Calculated properties

I4/mmm TiAl3(101) on R-3m Ge4As2Te7(0001)
functional: r2SCAN+rVV10
shortest distance across: 2.67 Å
interface dipole: 0.0392 eV

Ba$_2$ZrS$_4$ (001) [I4/mmm]/AlN (10$\bar{1}$0) [P6$_3$mc] stack
functional: r2SCAN+rVV10 with HSE06 band edges
valence offset (film less substrate): 0.209 eV
conduction offset (film less substrate): -4.07 eV

2D heterostructure MoSTe/HfSe$_2$
functional: HSE06 with r2SCAN's spin-orbit shift
remark: unreliable, as it has next to no gap
calculated lower sheet's gap: 1.13 eV
calculated upper sheet's gap: 1.49 eV

Re (0001) on an Y$_2$SiO$_5$ (001) substrate
functional: r2SCAN+rVV10 with HSE06 band edges
electron barrier: 2.80 eV

Mg$_2$Si (110) [Fm$\bar{3}$m]/MoTe$_2$ (0001) [P6$_3$/mmc], lattice match 2
functional: r2SCAN+rVV10
work of separation: 0.371 J/m²
shortest distance across: 3.08 Å
interface dipole: -0.121 eV

La$_8$GeP$_5$ in #82
functional: r2SCAN meta-GGA
largest atomic moment: 0.04 μB
magnetisation: 0.02 T
size of the spin polarisation at Fermi level: 3 %

LaSe (100) [Fm$\bar{3}$m]/BeSiN$_2$ (010) [Pna2$_1$]
functional: r2SCAN+rVV10
shortest distance across: 2.41 Å
interface dipole: -2.06 eV

Mg$_2$Sn (111) [Fm$\bar{3}$m]/Ba$_2$ZnN$_2$ (101) [I4/mmm] stack, lattice match 2
functional: r2SCAN+rVV10 with HSE06 band edges
valence offset (film less substrate): 1.39 eV
conduction offset (film less substrate): 0.248 eV

In (101) [I4/mmm]/Pt$_3$Si (11$\bar{1}$) [C2/m]
functional: r2SCAN+rVV10
work of separation: 2.52 J/m²
shortest distance across: 2.71 Å
contact potential: -1.40 eV

PtSi (100) [Pnma]/TiN (100) [Fm$\bar{3}$m]
functional: r2SCAN+rVV10
work of separation: 2.12 J/m²
shortest distance across: 1.77 Å
contact potential: 2.25 eV

Sr$_2$Ta$_2$O$_7$ (010) [Cmcm]/InP (100) [F$\bar{4}$3m]
functional: r2SCAN+rVV10
work of separation: 0.732 J/m²
shortest distance across: 2.26 Å
interface dipole: -0.341 eV

Ba$_2$NF (10$\bar{1}$4) [R$\bar{3}$m]/Si (110) [Fd$\bar{3}$m] stack, lattice match 2
functional: r2SCAN+rVV10 with HSE06 band edges
valence offset (film less substrate): -0.204 eV
conduction offset (film less substrate): 0.519 eV

InP (110) [F$\bar{4}$3m]/Cu$_2$O (110) [Pn$\bar{3}$m] stack
functional: r2SCAN+rVV10 with HSE06 band edges
valence offset (film less substrate): -0.0357 eV
conduction offset (film less substrate): -0.606 eV

InP (110) [F$\bar{4}$3m]/RuAs$_2$ (010) [Pnnm]
functional: r2SCAN+rVV10
work of separation: 0.922 J/m²
shortest distance across: 2.33 Å
interface dipole: -0.455 eV

YPO$_4$ (100) [I4$_1$/amd]/MoTe$_2$ (0001) [P6$_3$/mmc]
functional: r2SCAN+rVV10
work of separation: 0.397 J/m²
shortest distance across: 3.15 Å
interface dipole: 0.236 eV

PdCoO$_2$ (0001) [R$\bar{3}$m] contact to Si (111) [Fd$\bar{3}$m]
functional: r2SCAN+rVV10 with HSE06 band edges
remark: this method failed a lab check: a barrier's change between two metals on one substrate
electron barrier: 0.427 eV
hole barrier: 0.689 eV